Computed values

vdW-DF-C09 predicts that the (110) face of alpha-MoSi2 (9.0 Å thin film) has a N(E_F) of 0.396 states/eV per atom.
LDA gives an atomically thin sheet of InS [C2/m, #12] (3-layer-thick film) an ionization energy of 6.01 eV.
PBE gives SnHf3O8 [P3m1] an E_f of -2.81 eV per atom.
r²SCAN gives the (11-20) face of GaAl2P2As [P3m1, #156] (7.9 Å thin film) (remark: doubtful: it includes the strain energy of another functional's geometry) a γ_surf of 0.90 J m-2.
PBE+D3(BJ) predicts that an atomically thin sheet of ZrHfSe4 [P2_1/m, #11] (2-layer-thick film) (remark: doubtful) has an electron effective mass of 0.35 mₑ.
HSE06 predicts that GaCaLiAs2 [P3m1, #156] has a calculated direct band gap of 0.204 eV.
r²SCAN predicts that tetragonal LaC2 [I4/mmm, #139] has a density of electronic states g(E) within roughly 0.2 eV on either side of the Fermi level of 0.314 states/eV per atom and an average band velocity magnitude at E_F of 7.751 10⁵ m/s.
PBEsol predicts that a neutral gallium-on-aluminum antisite defect (GaAl) (site 1 of 2) in Al3Ga2P5 [Imm2, #44] (periodic cell with 30 atoms) has a mean radial shift ⟨Δr⟩ of the defect's first neighbours (negative if inward) of -0.004 Å and a largest host-atom relaxation distance of 0.005 Å.
r²SCAN gives a neutral selenium-on-sulfur antisite defect (SeS) (site 5 of 5) in Zn3Mg3S5Se [P3m1, #156] (36-atom supercell, referenced to the pure elements) a formation enthalpy of 0.24 eV.
PBE predicts that C substituting for N (next to 1 Ga and 3 In) in InGaN2 [R3m] (1 in 14) has an energy of substitution of 3.13 eV.
PBE predicts that NbTa2C3 [P-3m1, #164] (remark: without LO-TO splitting) has a highest Γ-point phonon frequency of 651 cm-1.
LDA predicts that TiZrBr3Cl3 [P31m, #157] has a density of electronic states g(E) within roughly 0.4 eV on either side of the Fermi level of 0.409 states/eV per atom, a spin polarization near the Fermi level of 50.40 % and a maximum local spin moment of 0.461 Bohr magnetons.